DFT (r2SCAN) run on hexagonal V₂Nb₃N₅ (P-6m2), As substitutional on N (next to 3 Nb and 3 V), substituted fraction x = 1/20 finished: lattice parameter a = 2.910 angstrom, c-axis length = 14.06 angstrom, average distance from the dopant site to its 6 nearest neighbors = 2.335 angstrom, relative variation of the volume per atom = 3.395 %